Mg4Sc3Ag [P4/mmm], (110)-oriented surface, 7.4 Å film / r2SCAN / near-Fermi-level density of states (DOS, window half-width ≈ 0.2 eV) 1.076 states/eV per atom